tetragonal AlTi in P4/mmm, tetragonal, boron in an interstitial position, lowest-energy site, B coordinated by 2 Al and 4 Ti by r2SCAN (remark: run without spin, though r2SCAN would give the crystal moments) -> vibrational energy ħω of B in the fixed host (lowest of three modes) 81 meV, vibrational energy ħω of B in the fixed host (middle of three modes) 81 meV, vibrational energy ħω of B in the fixed host (highest of three modes) 84 meV